Simulation summary

Formula; Symmetry; System; Functional; Remark; Valence band maximum below the vacuum level [eV]; experiment
CdI₂ (cadmium diiodide); -; two-dimensional crystal; revTPSS; -; 6.54; -
ScAlN₂; -; (112̄0)-oriented film, film thickness ~8 Å, {110}-oriented with respect to the parent cubic axes, In in place of the outermost Al; HSE; -; 4.18; -
monoclinic In₃GaSe₄; Cm; two-dimensional crystal, 1 layer thick; LDA; doubtful; 5.90; -
monoclinic Hf₄Se₃S₅; Cm; two-dimensional crystal, 2-layer stack; r²SCAN+rVV10; -; 6.23; -
SrCaSTe; R3m; (11-20) surface, 6.6 Å film; GGA-PBE; -; 4.04; -
trigonal In₆PN₅(101̄0); P31m; film thickness 10.9 Å; r²SCAN; -; 5.07; -
orthorhombic Pb₃HgSeTe₃(010); Amm2; film thickness 6.1 Å; GGA-PBEsol; -; 4.53; -
Sb2SeTe2; R3m; sheet, 2 layers; LDA; doubtful; 4.78; -
monoclinic BiSb₅Se₃Te₆; Cm; two-dimensional crystal, 1 layer thick; HSE06@PBE; -; 5.22; -
InAlS3; R3c; (11-20) surface, 6.3 Å film; PBE0@PBE; -; 7.16; -
rutile germanium oxide(100); -; film thickness 4.5 Å; LDA; -; 8.68; -
rhombohedral ZnSiPAs(112̄0); R3m; film thickness 3.9 Å; GGA-PBE; -; 4.87; -
hexagonal CsCaBr₃ (cesium calcium tribromide); P6₃/mmc; (101̄0) slab, film thickness 13.4 Å; GGA-PBEsol; -; 6.11; -
trigonal Cd₂SeTe(112̄0); P3m1; film thickness 4.5 Å; GGA-PBE; -; 5.72; -
rhombohedral ZnTlGaO₄(112̄0); R3m; film thickness 5.1 Å; PBE+D3(BJ); -; 5.89; -
orthorhombic Al₃P₂As(010); Imm2; film thickness 5.9 Å; GGA-PBEsol; -; 5.37; -
cubic Cs₂SiF₆ (caesium hexafluorosilicate); Fm3̄m; (110) slab, film thickness 9.4 Å; GGA-PBEsol; -; 7.83; -
orthorhombic tridymite (silicon(IV) oxide); C222₁; (110) slab, film thickness 4.3 Å; r²SCAN; -; 8.79; SiO2 (amorphous): ionisation energy = 9.4 eV
In3NAs2; Imm2; (100) surface, 4.0 Å film; HSE03; -; 5.62; -
Bi₂OS₂; -; two-dimensional crystal; GGA-PBE; -; 5.22; -
MgZnTe2; R3m; (11-20) surface, 4.4 Å film; GGA-PBEsol; -; 5.69; -
trigonal In₂TeSe; P3m1; two-dimensional crystal, 1 layer thick; r²SCAN+D3(BJ); doubtful; 5.91; -
trigonal Ba₂CaF₆(112̄0); P3̄m1; film thickness 8.5 Å; HSE06@PBE; -; 8.27; -
GeSi5; P3m1; (11-20) surface, 3.9 Å film, hydrogen-capped; GGA-PBE; -; 5.10; -
Sn2SeTe; R-3m; (11-20) surface, 8.7 Å film; GGA-PBE; -; 4.49; -
orthorhombic Zn₂SnO₄ (dizinc stannate); Pbam; (010) slab, film thickness 14.6 Å; MS2; -; 6.26; Zn2SnO4 (Fd-3m): ionisation energy = 7.94 eV
HfSnS2Se2; Pm; sheet, 1 layer; HSE; doubtful; 6.23; -
monoclinic CsInTe₃(010); P2₁/c; film thickness 6.6 Å; HSE06@PBE; -; 4.97; -
hexagonal CdS (cadmium(II) sulfide); P6₃mc; (101̄0) slab, film thickness 10.9 Å; WC; -; 5.89; CdS (phase not stated): ionisation energy = 7.26 eV (photothreshold)
Y2Sc3N5; I4/mmm; (110) surface, 9.3 Å film; GGA-PBEsol; -; 3.26; -
orthorhombic ScIn₂N₃(100); Cmc2₁; film thickness 5.3 Å; r²SCAN; -; 5.27; -
WTe₂ (tungsten(IV) telluride); -; two-dimensional crystal; HSEsol; -; 5.10; -